DFT results

formula; space group; method; formation energy per atom [eV atom⁻¹]
Ti3Zn5; P4/mmm; DFT-PBEsol; -0.20